Simulation summary

crystal & symmetry & system & theory & result & measured \\
\hline
niobium cobalt germanide NbCoGe & Pnma & ISPIN = 1 & r2SCAN & volume 13.9 Å³ per atom & - \\
niobium platinum sulfide Nb$_2$PtS$_6$ & P$\bar{3}$m1 & (0001) facet & RPBE & adsorption energy of C by RPBE 4.48 eV; adsorption energy of CH3 by RPBE 0.63 eV; adsorption energy of C less that of CH3 by RPBE 3.85 eV & - \\
Ti-Cd compound TiCd$_3$ & P$\bar{6}$m2 & - & r2SCAN+rVV10 & net magnetic moment 0.35 μB per atom & - \\
Ru2Nb3O10 & Pna21 & (120) surface & r2SCAN & surface energy 1.47 J/m² & - \\
Ti-Ru-Os-Al compound Ti$_2$Ru$_5$OsAl$_4$ & P$\bar{3}$m1 & (11$\bar{2}$0) facet & r2SCAN & adsorption energy of whole N2 in r2SCAN -1.59 eV & - \\
ruthenium silicide Ru$_3$Si$_4$ & I4$_1$22 & (116) facet & r2SCAN & work function 4.55 eV & - \\
rhombohedral BiAlO$_3$ & - & (10$\bar{1}$4) facet & r2SCAN & surface energy 1.20 J/m² & - \\
copper aluminum ditelluride & P2$_1$/c & - & HSE06 & calculated least direct gap 0.94 eV & CuAlTe2 (chalcopyrite, I-42d): band gap = 2.06 eV (300 K) \\